Simulation summary

Crystal  Symmetry  Functional  Calculated minimum direct band gap [eV]
Cd2SeTe  I-42d, tetragonal  HSE  1.419